Simulation summary

Formula, Case, Method, Remark, Result
(0001) surface of β-Si₃N₄ bearing 6.0 NH₂ and 6.0 NH per square nanometer, "band of the bend of NH bonded to two Si (the higher in wavenumber of 2 such; 2 modes per cell) at the reacting site before the step N-H* + MoF6 → N-MoF5* + HF, simulation cell of 1.5 nm²", r2SCAN+rVV10, such values missed their lab check in r2SCAN+rVV10, harmonic wavenumber of the band's lowest mode 1210 cm-1; harmonic wavenumber of the band's highest mode 1226 cm-1; harmonic wavenumber (as seen by a field normal to the surface) 1225 cm-1; harmonic wavenumber (as seen by a field parallel to the surface) 1215 cm-1
otherwise unpassivated Si(001)-2×1 surface, "band of the bend of SiH bonded to Ge and two Si (2 modes per cell) at the reacting site before the step H* + H* → H2(g) (at the two atoms of one dimer (Si-H and Ge-H)), simulation cell of 2.4 nm²", r2SCAN+rVV10, -, harmonic wavenumber of the band's lowest mode 607 cm-1; harmonic wavenumber of the band's highest mode 627 cm-1
(1̄11) facet of monoclinic HfO₂ hydroxylated to 2.3 terminal and 2.3 bridging OH sites per nm², "band of the skeletal bend at Hf bonded to F and six O (mixed with the skeletal bend at W bonded to five F and two O; Hf-O stretch of OH bonded to two Hf; the 3rd highest in wavenumber of 4 such; 2 modes per cell) at the reacting site after the step O-H* + WF6 → O-WF5* + HF, simulation cell of 1.3 nm²", r2SCAN+rVV10, "such values missed their lab check in r2SCAN+rVV10; the product may have lower forms; less sure, as it couples to atoms that were held", harmonic wavenumber of the band's lowest mode 487 cm-1; harmonic wavenumber of the band's highest mode 510 cm-1; harmonic wavenumber (as seen by a field normal to the surface) 490 cm-1; harmonic wavenumber (as seen by a field parallel to the surface) 497 cm-1
hydroxylated alpha-Al₂O₃ (0001) carrying 15.3 × 10¹⁴ bridging OH/cm², "band of the O-H stretch of OH bonded to two Al (the higher in wavenumber of 2 such; 2 modes per cell) at the reacting site before the step O-H* + O-HfCl3* → (O)2HfCl2* + HCl (earlier: HfCl4 binds at O-H and loses Cl as HCl), simulation cell of 1.4 nm²", r2SCAN+rVV10, such values missed their lab check in r2SCAN+rVV10, harmonic wavenumber of the band's lowest mode 3857 cm-1; harmonic wavenumber of the band's highest mode 3861 cm-1
"bare α-quartz SiO2(0001), closed by siloxane bridges", "band of the N-C stretch of CH2 bonded to C and N (mixed with the N-C stretch of CH3 bonded to N; skeletal bend at Hf bonded to three N and O; 3 modes per cell) at the reacting site after the step Hf(NEtMe)4 → Hf(NEtMe)3* + NEtMe*, simulation cell of 1.4 nm²", r2SCAN+rVV10, such values missed their lab check in r2SCAN+rVV10; the product may have lower forms, harmonic wavenumber of the band's lowest mode 1175 cm-1; harmonic wavenumber of the band's highest mode 1185 cm-1
otherwise H-covered Ge(110), "band of the bend of GeH bonded to three Ge (4 modes per cell) at the reacting site before the step SiH3* → SiH* + H2(g) (at two bonded surface atoms (Ge-SiH3 and Ge-H)), 1.4 nm² cell", r2SCAN+rVV10, -, harmonic wavenumber of the band's lowest mode 557 cm-1; harmonic wavenumber of the band's highest mode 599 cm-1
bare AlN(10-10), "band of the antisymmetric deformation of CH3 bonded to N (mixed with the umbrella of CH3 bonded to N; the lower in wavenumber of 2 such; 2 modes per cell) at the reacting site after the step SiMe3(NMe2) → SiMe3* + NMe2*, simulation cell of 0.9 nm²", r2SCAN+rVV10, the product may have lower forms, harmonic wavenumber of the band's lowest mode 1424 cm-1; harmonic wavenumber of the band's highest mode 1433 cm-1
"W(110), with half a layer of O in threefold hollows (2×1)", "band of the symmetric W-O stretch of O bonded to three W (8 modes per cell), simulation cell of 1.1 nm²", r2SCAN+rVV10, such values missed their lab check in r2SCAN+rVV10, harmonic wavenumber of the band's lowest mode 552 cm-1; harmonic wavenumber of the band's highest mode 597 cm-1
"stepped 4H-SiC(0001̄) (bilayer steps, H-covered)", "band of the bend of SiH bonded to three C (4 modes per cell) at the reacting site before the step H* + H* → H2(g) (at two neighbouring atoms of a step's edge (Si-H and Si-H); with very narrow terraces), simulation cell of 2.6 nm²", r2SCAN+rVV10, "less sure, as it couples to atoms that were held", harmonic wavenumber of the band's lowest mode 804 cm-1; harmonic wavenumber of the band's highest mode 828 cm-1; harmonic wavenumber (as seen by a field normal to the surface) 822 cm-1; harmonic wavenumber (as seen by a field parallel to the surface) 810 cm-1
"Si0.5Ge0.5(100)-(2×1), with one H on each dimer atom", "band of the rock of CH3 bonded to N (the 3rd highest in wavenumber of 3 such; 6 modes per cell) at the reacting site after the step Si-H* + Hf(NMe2)4 → Si-Hf(NMe2)3* + HNMe2, 1.2 nm² cell", r2SCAN+rVV10, one random arrangement of the alloy; the product may have lower forms, harmonic wavenumber of the band's lowest mode 1078 cm-1; harmonic wavenumber of the band's highest mode 1097 cm-1